We ran PBEsol on L12 TiIr3 (Pm-3m) and found that its density of states within about 0.2 eV of the Fermi level is 0.666 states/eV per atom, its mean Fermi velocity is 4.910 10⁵ m/s, its Drude plasma energy (mean over directions) is 6.141 eV and its resistivity times mean free path, ρλ (mean over directions) is 7.575 10⁻¹⁶ Ω m².

When LaYPt₂ (Amm2) (-0.8% (001) biaxial strain) is calculated with r2SCAN+SOC, the density of states within about 0.2 eV of the Fermi level is 0.653 states/eV per atom, the mean Fermi velocity is 4.533 10⁵ m/s, the energy relative to the unstrained cell is 1.260 meV/atom and the mean in-plane stress, positive in tension is -1.059 GPa.

When TiNbC₂ (R3m) is calculated with HSE12s+SOC, the density of states within about 0.2 eV of the Fermi level is 0.385 states/eV per atom and the mean Fermi velocity is 4.001 10⁵ m/s.

When Ti₃VCN (Imm2) is calculated with MS-PBEl, the density of states within about 0.2 eV of the Fermi level is 0.524 states/eV per atom.

When La₂GaSi₂ (P4/mbm) (with the lattice vectors of Y₂GaSi₂) is calculated with LDA (VWN), the density of states within about 0.2 eV of the Fermi level is 0.465 states/eV per atom.

We ran AM05 on HfPt₂Ag (I4/mmm) and found that its density of states within about 0.2 eV of the Fermi level is 0.331 states/eV per atom and its mean Fermi velocity is 6.210 10⁵ m/s.

When AgLa₂Zn₃Al₄ (P-4m2) is calculated with PBEsol, the density of states within about 0.2 eV of the Fermi level is 0.360 states/eV per atom, the shear modulus (Hill average) is 45.30 GPa, the Young's modulus (Hill average) is 114.6 GPa, the elastic constant C11 is 134.1 GPa, the elastic constant C12 is 40.42 GPa and the elastic constant C13 is 66.86 GPa.

We ran PBEsol on Sc₂Ni₂Si (Immm) and found that its density of states within about 0.2 eV of the Fermi level is 0.801 states/eV per atom, its shear modulus (Hill average) is 47.72 GPa, its Young's modulus (Hill average) is 127.8 GPa, its Poisson's ratio (Hill average) is 0.339, its longitudinal speed of sound in a polycrystal is 6.129 km/s and its transverse speed of sound in a polycrystal is 3.025 km/s.

We ran LDA on Ti₂WNi (Fm-3m) (uniaxially strained by +1% along [001]) and found that its density of states within about 0.2 eV of the Fermi level is 0.483 states/eV per atom, its mean Fermi velocity is 3.174 10⁵ m/s, its energy relative to the unstrained cell is 0.963 meV/atom and its uniaxial stress, positive in tension is 2.270 GPa.

When ScPt2In (Fm-3m) is calculated with mBEEF, the density of states within about 0.2 eV of the Fermi level is 0.420 states/eV per atom and the mean Fermi velocity is 7.958 10⁵ m/s.

We ran LDA on Ba₂N (P4/nmm) (remark: doubtful) and found that its density of states within about 0.2 eV of the Fermi level is 0.586 states/eV per atom.

When SrCa (R-3m) (with the lattice vectors of BaCa) is calculated with HSE06, the density of states within about 0.2 eV of the Fermi level is 1.176 states/eV per atom and the mean Fermi velocity is 4.536 10⁵ m/s.

We ran HSE06 on NbW₃Mo₂C₃ (P3m1) and found that its density of states within about 0.2 eV of the Fermi level is 0.404 states/eV per atom.

When Hf₃CB₂ (I4/mmm) is calculated with LDA, the density of states within about 0.2 eV of the Fermi level is 0.417 states/eV per atom.

When In₄NAs₃ (P3m1) (at p = 1.5 GPa) is calculated with AM05, the density of states within about 0.2 eV of the Fermi level is 0.095 states/eV per atom.

When LiBC (P-6m2) is calculated with PBEsol, the density of states within about 0.2 eV of the Fermi level is 0.049 states/eV per atom.

We ran HSE06 on La₂PdSi (Amm2) and found that its density of states within about 0.2 eV of the Fermi level is 0.302 states/eV per atom and its mean Fermi velocity is 2.610 10⁵ m/s.

We ran LDA on RuRh₂ (I4/mmm) and found that its density of states within about 0.2 eV of the Fermi level is 1.008 states/eV per atom and its mean Fermi velocity is 5.221 10⁵ m/s.

When In₂SnSTe₂ (P3m1) is calculated with LDA, the density of states within about 0.2 eV of the Fermi level is 0.509 states/eV per atom.

We ran LDA on Sc2ZrZn (P4/mmm) (remark: doubtful: the average over energy may be far from the value at the Fermi level itself, and can even change the other way) and found that its density of states within about 0.2 eV of the Fermi level is 0.988 states/eV per atom.

When MgLaY (I4mm) is calculated with r2SCAN+rVV10 (remark: doubtful: the average over energy may be far from the value at the Fermi level itself, and can even change the other way), the density of states within about 0.2 eV of the Fermi level is 1.232 states/eV per atom.

We ran LDA on Hf4PtPd (P4/mmm) (+1.2% uniaxial strain along [001]) and found that its density of states within about 0.2 eV of the Fermi level is 0.586 states/eV per atom.

When ScAg₂Ga (P4/mmm) is calculated with PBEsol, the density of states within about 0.2 eV of the Fermi level is 0.450 states/eV per atom, the mean Fermi velocity is 5.254 10⁵ m/s, the shear modulus (Hill average) is 16.33 GPa, the Young's modulus (Hill average) is 46.22 GPa, the elastic constant C11 is 98.55 GPa and the elastic constant C12 is 88.68 GPa.

We ran r2SCAN+SOC on TiTaNb₂W₄ (C2/m) and found that its density of states within about 0.2 eV of the Fermi level is 0.959 states/eV per atom.

When Hf₂WTiSi₄ (Pmm2) (with the lattice vectors of Nb₂WTiSi₄) is calculated with rVV10, the density of states within about 0.2 eV of the Fermi level is 0.700 states/eV per atom.

We ran rMS-RPBEl on Ta₂MnRu (Fm-3m) and found that its density of states within about 0.2 eV of the Fermi level is 0.696 states/eV per atom and its mean Fermi velocity is 3.508 10⁵ m/s.

We ran PBEsol on Ba₂SrSc (P4mm) and found that its density of states within about 0.2 eV of the Fermi level is 1.428 states/eV per atom, its mean Fermi velocity is 2.024 10⁵ m/s, its shear modulus (Hill average) is 9.18 GPa, its Young's modulus (Hill average) is 22.53 GPa, its elastic constant C11 is 25.69 GPa and its elastic constant C12 is 5.85 GPa.

When BeHf (Cmcm) is calculated with SCAN, the density of states within about 0.2 eV of the Fermi level is 1.121 states/eV per atom and the mean Fermi velocity is 2.955 10⁵ m/s.

When BaPdAg2 (R-3m) is calculated with BEEF-vdW, the density of states within about 0.2 eV of the Fermi level is 0.502 states/eV per atom, the mean Fermi velocity is 5.488 10⁵ m/s, the Drude plasma energy (mean over directions) is 4.238 eV, the Drude plasma energy (in the basal plane) is 4.762 eV, the Drude plasma energy (along c) is 2.920 eV and the resistivity times mean free path, ρλ (mean over directions) is 18.15 10⁻¹⁶ Ω m².

When CaLaZn₃In (P3m1) is calculated with HSE06, the density of states within about 0.2 eV of the Fermi level is 0.511 states/eV per atom, the shear modulus (Hill average) is 25.84 GPa, the Young's modulus (Hill average) is 64.70 GPa, the elastic constant C11 is 96.28 GPa, the elastic constant C12 is 17.05 GPa and the elastic constant C13 is 32.71 GPa.

When LuCuSi (P6₃mc) is calculated with HSE06, the density of states within about 0.2 eV of the Fermi level is 0.116 states/eV per atom, the shear modulus (Hill average) is 67.50 GPa, the Young's modulus (Hill average) is 164.7 GPa, the elastic constant C11 is 219.9 GPa, the elastic constant C12 is 64.58 GPa and the elastic constant C13 is 67.05 GPa.

We ran rVV10 on Hf₃Se₂ (I4/mmm) and found that its density of states within about 0.2 eV of the Fermi level is 0.333 states/eV per atom, its shear modulus (Hill average) is 44.11 GPa, its Young's modulus (Hill average) is 107.4 GPa, its elastic constant C11 is 177.9 GPa, its elastic constant C12 is 89.85 GPa and its elastic constant C13 is 26.81 GPa.